First-principles data

When GdIr$_{2}$Ga$_{2}$ (space group I4/mmm) (-2% uniaxial strain along [001]) is calculated with PBEsol (remark: without LO-TO splitting), the highest zone-center phonon is 279 cm-1.
When Ba3As2Sb (space group P-62m) is calculated with PBEsol, the elastic constant C44 is 18.77 GPa, the Poisson's ratio (Hill average) is 0.310, the longitudinal speed of sound in a polycrystal is 3.284 km/s, the transverse speed of sound in a polycrystal is 1.724 km/s and the elastic Debye temperature is 172.1 K.
When Pt$_{4}$Ni$_{3}$PdSi$_{4}$ (space group I$\bar{4}$2m) is calculated with PBEsol, the bulk modulus is 229 GPa.
When In$_{3}$Ga$_{2}$Al$_{2}$As$_{7}$ (space group R3m) is calculated with PBEsol, the bulk modulus is 63 GPa.
We ran PBEsol on CdI$_{2}$Cl (space group C2) and found that its calculated band gap is 1.72 eV.
When Sr$_{2}$PbSiCl$_{2}$ (space group C2/c) is calculated with PET-MAD-S 1.6 (machine-learned potential), the shear modulus (Hill average) is 11.75 GPa, the Young's modulus (Hill average) is 30.90 GPa, the highest zone-centre vibration of the computed cell is 337.2 cm⁻¹, the Poisson's ratio (Hill average) is 0.315, the longitudinal speed of sound in a polycrystal is 3.202 km/s and the transverse speed of sound in a polycrystal is 1.663 km/s.
We ran PBEsol on CuGePAs (space group R3m) and found that its elastic constant C13 is 49.98 GPa, its elastic constant C33 is 143.7 GPa, its elastic constant C44 is 28.35 GPa, its Drude plasma energy (mean over directions) is 4.108 eV, its Drude plasma energy (in the basal plane) is 4.494 eV and its Drude plasma energy (along c) is 3.201 eV.
When tellurantimony (antimony telluride) (+0.8% uniaxial strain along [1-100]) is calculated with rVV10, the lowest optical phonon at the zone centre (negative if imaginary) is 45.46 cm⁻¹.
When CuZnBi (space group F$\bar{4}$3m) is calculated with LDA, the formation energy is 0.13 eV/atom.
We ran PBEsol on AlB2-type CrB2 (space group P6/mmm) (+0.75% biaxial strain in the (11-20) plane) (remark: without LO-TO splitting) and found that its highest zone-center phonon is 949 cm-1.
When ordered Cd$_{0.75}$Zn$_{0.25}$O (space group Pm) (+3.6% shear strain between [001] and [010]) is calculated with PBEsol (remark: without LO-TO splitting), the highest zone-center phonon is 496 cm-1.
When Sr$_{2}$Sn (space group Fm$\bar{3}$m) is calculated with r2SCAN, the formation energy is -0.74 eV/atom.
We ran LDA on NaC$_{2}$O$_{2}$ (space group C2/m) (remark: doubtful: it relaxed to a cell whose proportions differ from the given one's by over 8%) and found that its volume is 11.6 Å³/atom.
When ordered Mg$_{0.25}$Zn$_{0.75}$Te (space group P$\bar{4}$3m) is calculated with r2SCAN, the mean lattice thermal conductivity at 300 K is 11.75 W/(m K) and the mean lattice thermal conductivity at 300 K with a single isotope of each element is 12.14 W/(m K).
We ran r2SCAN on V$_{2}$Co$_{3}$ (space group I4/mmm) (at 16 GPa) and found that its magnetic moment is 0.43 μB/atom.
We ran optPBE-vdW on HgTe (mercury telluride) (space group P4$_{2}$/mnm) (+1.5% biaxial strain in the (001) plane, other dimensions held) and found that its calculated band gap is 0.00 eV. Measurements on unstrained HgTe (phase not stated) find a band gap of 0.0 eV (zero-gap material).
When PdAuSn$_{4}$ (space group P4/mmm) is calculated with SevenNet-l3i5 (machine-learned potential), the elastic constant C11 is 71.51 GPa, the elastic constant C12 is 61.13 GPa, the elastic constant C13 is 49.57 GPa, the elastic constant C33 is 68.84 GPa and the elastic constant C44 is -4.23 GPa.
We ran RPA@r2SCAN on ordered Ba$_{0.5}$Sr$_{0.5}$NbO$_{3}$ (space group Fm$\bar{3}$m) and found that its formation energy is -3.04 eV/atom.
When IrAg7 (space group Fm-3m) is calculated with HSE06, the density of states within about 0.2 eV of the Fermi level is 0.301 states/eV per atom, the shear modulus (Hill average) is 34.99 GPa, the Young's modulus (Hill average) is 95.17 GPa, the elastic constant C11 is 137.9 GPa, the elastic constant C12 is 100.8 GPa and the elastic constant C44 is 53.48 GPa.
We ran LDA on Sc$_{6}$In$_{2}$GaS$_{3}$ (space group C2/m) and found that its density of states within about 0.4 eV of the Fermi level is 0.509 states/eV per atom.
When HfAlB$_{4}$ (space group P6/mmm) (2 + 2 superlattice) is calculated with PBEsol, the density of states within about 0.4 eV of the Fermi level is 0.166 states/eV per atom.
When Sn$_{5}$GeSi$_{3}$C$_{3}$ (space group Cm) (+2% biaxial strain in the (010) plane) is calculated with r2SCAN, the density of states within about 0.4 eV of the Fermi level is 0.102 states/eV per atom, the energy relative to the unstrained cell is 9.795 meV/atom and the mean in-plane stress, positive in tension is 3.689 GPa.
We ran PET-OMat-S (machine-learned potential) on Cu$_{3}$Sc$_{3}$SeS$_{5}$ (space group P31m) and found that its elastic constant C11 is 83.39 GPa, its elastic constant C12 is 61.17 GPa, its elastic constant C13 is 45.78 GPa, its elastic constant C33 is 74.15 GPa and its elastic constant C44 is -26.71 GPa.
We ran HSEsol on LaZn$_{2}$P$_{2}$ (space group I4/mmm) (on the lattice of LaCu2P2) and found that its lowest optical phonon at the zone centre (negative if imaginary) is 114.4 cm⁻¹.